Computed values

crystal  space group  system  functional  remark  specific surface energy [J/m^2]
hexagonal Ta₂WMoP₄ (tantalum tungsten molybdenum phosphide)  No. 187  (112̄0) surface plane, 6.5 Å film  HSE06  doubtful: it includes the strain energy of another functional's geometry  2.7
(112̄0) rhombohedral CsAcSSe surface  No. 160  8.9 Å film  LAK  doubtful: it includes the strain energy of another functional's geometry  0.6
Pd5Ag4  I4/mmm  (100) surface, 16.8 Å film  EAM (force field)  -  1.5
tetragonal CaNiSb₂ (calcium nickel antimonide)  No. 129  (100) surface plane, 10.8 Å film  r2SCAN+rVV10  -  0.9
tetragonal CsK₂OsO₄ (cesium potassium osmium oxide)  No. 119  (100) surface plane, 12.8 Å film  PBEsol  -  0.4
(010) monoclinic Cd₃ZnSe₃Te surface  No. 8  4.3 Å film  PBEsol  -  0.2
(112̄0) trigonal intermetallic Y₂RhZn₆ surface  No. 164  11.1 Å film  HSE12s  doubtful: it includes the strain energy of another functional's geometry  1.2
SnSi3C2Ge2  P3m1  (11-20) surface, 7.2 Å film  PBEsol  -  0.8
cubic Ni₆Zn₂C (nickel zinc carbide)  No. 225  (111) surface plane, 8.3 Å film  PET-OMat-S (machine-learned potential)  -  1.8
Ca3Cu2Al7  C2/m  (100) surface, 4.5 Å film  MACE-MPA-0 (machine-learned potential)  -  0.9
(110) tetragonal intermetallic CaY₈ surface  No. 139  15.0 Å film  LDA  doubtful: it includes the strain energy of another functional's geometry  1.2
LaNiGeN  P4/nmm  (100) surface, 5.7 Å film  optB88-vdW  doubtful: it includes the strain energy of another functional's geometry  1.6
(101) tetragonal intermetallic Nb₂Pt surface  No. 140  12.0 Å film  MS1  doubtful: it includes the strain energy of another functional's geometry  2.6
monoclinic K₂PdF₄ (potassium tetrafluoropalladate(II))  No. 12  (110) surface plane, 5.0 Å film  LDA  -  0.5
tetragonal SrCu₂As₂ (strontium copper arsenide)  No. 129  (100) surface plane, 10.6 Å film  r2SCAN+SOC  doubtful: it includes the strain energy of another functional's geometry  0.8
hexagonal KAuCl₂ (potassium gold chloride)  No. 194  (112̄0) surface plane, 12.4 Å film  MS1  doubtful: it includes the strain energy of another functional's geometry  0.1
(100) monoclinic H₂V₂O₅ surface  No. 12  6.0 Å film  GAM  doubtful: it includes the strain energy of another functional's geometry  0.2
monoclinic AuO (gold oxide)  No. 15  (001) surface plane, 5.1 Å film  PBEsol  -  1.0
tetragonal BeAg₂SnS₄ (beryllium silver tin sulfide)  No. 121  (100) surface plane, 5.2 Å film  r2SCAN+SOC  doubtful: it includes the strain energy of another functional's geometry  0.7
(101̄0) hexagonal intermetallic Ti₂Cu₃Al surface  No. 194  4.3 Å film  r2SCAN+D3(BJ)  doubtful: it includes the strain energy of another functional's geometry  2.3
Ba3In2Ge2  Immm  (100) surface, 8.9 Å film  r2SCAN  -  0.7
RuPt5  P4/mmm  (110) surface, 3.9 Å film  HSE06  doubtful: it includes the strain energy of another functional's geometry  2.2
(010) orthorhombic intermetallic AgCuNiSn surface  No. 40  8.9 Å film  HSEsol  doubtful: it includes the strain energy of another functional's geometry  1.0
cubic Zr₃Zn₂O (zirconium zinc oxide)  No. 213  (001) surface plane, 7.2 Å film  MACE-MPA-0 (machine-learned potential)  -  1.7
monoclinic Sc₃Co₂Si₄ (scandium cobalt silicide)  No. 12  (010) surface plane, 7.8 Å film  vdW-DF3-opt2  doubtful: it includes the strain energy of another functional's geometry  2.1
Lu3Ru2Ge3  Cmcm  (110) surface, 7.8 Å film  HSE06  doubtful: it includes the strain energy of another functional's geometry  1.9
monoclinic Ca₅MnP₄ (calcium manganese phosphide)  No. 8  (010) surface plane, 8.1 Å film  r2SCAN  not the ground state  1.1
monoclinic ZrF₄ (zirconium tetrafluoride)  No. 14  (001) surface plane, 11.5 Å film  WC  doubtful: it includes the strain energy of another functional's geometry  0.6
InGaP2  Pmc21  (010) surface, 13.9 Å film  r2SCAN  -  0.7
(110) monoclinic intermetallic Mn₂Fe surface  No. 12  11.7 Å film  SevenNet-0 (machine-learned potential)  -  2.3
(101̄1) rhombohedral intermetallic Fe₃Ga₂ surface  No. 166  8.3 Å film  r2SCAN  -  1.6
(112̄0) hexagonal Mg₄Ir₂GeSi surface  No. 187  6.3 Å film  HSE06  doubtful: it includes the strain energy of another functional's geometry  1.4